First-principles data

r2SCANh gives trigonal Cd1 Mg2 S4 Zn1 (P3m1) (ordered P3m1 structure with 30% unlike-atom pairs) a calculated E_gap of 3.05 eV. BEEF-vdW gives trigonal Ba1 O6 Rh1 Sc1 (P-31c) a D(E) averaged from about 0.4 eV below to about 0.4 eV above EF of 0.644 states/eV per atom and a maximum local spin moment of 0.927 Bohr magnetons. SevenNet-l3i5+D3(BJ) (machine-learned potential) gives K2Ag2TiSe4 (C222) a bulk modulus B of 26 GPa. SCAN gives orthorhombic Co4 Ti1 Zr3 (Pmmm) (remark: doubtful: it includes the strain energy of another functional's geometry) a heat of formation of -0.24 eV atom⁻¹. r2SCAN predicts that hexagonal Ga1 Hf4 N2 Sc1 (P-6m2) (+2% [1-100] uniaxial strain) has a D(E) averaged from about 0.2 eV below to about 0.2 eV above EF of 0.464 states/eV per atom, a strain energy of 4.645 meV/atom and a uniaxial stress (tension positive) of 4.580 GPa. PET-OMat-S (machine-learned potential) predicts that tetragonal Cu2 S4 V1 Zn1 (I-42m) (remark: without LO-TO splitting) has a top zone-centre optical mode of 399 cm-1. LDA predicts that tetragonal Co3 Mn4 Pt1 (P4/mmm) has a bulk modulus B of 212 GPa. PBEsol gives cubic As1 U1 (Pm-3m) a Debye temperature from elastic constants of 193.5 K. r2SCAN gives Ti2N2Se (P63/mmc) (on the lattice of Hf2N2Se) a bulk modulus B of 68 GPa. WC gives orthorhombic Al1 O3 Ti1 (Pnma) a D(E) averaged from about 0.4 eV below to about 0.4 eV above EF of 0.437 states/eV per atom, a spin polarization near EF of 96.51 % and a maximum local spin moment of 0.816 Bohr magnetons. r2SCAN+rVV10 gives orthorhombic Hf1 Sn1 Te4 (Cmc21) (remark: doubtful) an effective mass of electrons of 0.36 m0. r2SCAN gives tetragonal Fe1 Ga1 O4 (I41md) (-0.8% (001) biaxial strain) a lattice constant a of 6.216 Å, a c-axis lattice parameter of 5.820 Å, a theoretical density of 5.599 g/cm3, an average nearest-neighbor distance ⟨dNN⟩ of 1.826 Å, a shortest Ga nearest-neighbour distance of 1.904 Å and a maximum first-shell bond length around gallium of 1.959 Å.